DFT results

At the PBEsol level, MgAg2SnSe4 (P-42m) (+1.5% uniaxial strain along [001]) shows a density of states within about 0.2 eV of the Fermi energy of 0.101 states/eV per atom, a strain-induced change in total energy of 0.453 meV per atom and an applied uniaxial stress (σ > 0 for tension) of 0.370 GPa.
According to r2SCAN, Fe2PdPtNi4B4 (Amm2) has a ΔH_f of -0.14 eV/atom.